First-principles data

Within HSE06, L12 TiPd3 (under biaxial strain of -1.5% in the (111) plane) is found to have a lowest zone-center optical phonon frequency (negative if imaginary) of 125.2 cm^-1. CrB-type scandium monosilicide (under uniaxial strain of -3% in the [010] direction) was studied in r²SCAN, where its lowest zone-center optical phonon frequency (negative if imaginary) equals 201.3 cm^-1.